Calculated properties

When a (001)-oriented surface of C4H12N2O10P2V2 (space group P21/c) (terminated by half a plane of H over 2 H and VO) is calculated with r²SCAN+U+rVV10, the magnetization integrated within the sphere around each topmost V atom is 0.68 μB.